First-principles data

ordered Ga0.75Al0.25P in P-43m, vanadium substitutional on aluminum, ordered alloy by DFT (r2SCAN) → nearest-neighbour V–P distance, charge state +1 2.34 Å, V displacement from the ideal lattice site, charge state +1 0.02 Å, nearest-neighbour V–P distance, charge state 0 2.38 Å, V displacement from the ideal lattice site, charge state 0 0.01 Å, nearest-neighbour V–P distance, charge state -1 2.39 Å, V displacement from the ideal lattice site, charge state -1 0.14 Å